DFT results

HISS run on regular As-As bond with added 2 H near the interface of Al2O3 on As-terminated In0.5Ga0.5As(001), 1.2 Å into the In0.5Ga0.5As from interface 1, the upper As-terminated (001) face of In0.5Ga0.5As against Al2O3 (remark: one site in one model; a metastable level in HSE06; the same calculation in HSE06 missed its lab check) finished: transition level above valence band of In0.5Ga0.5As (+1/0) = 0.14 eV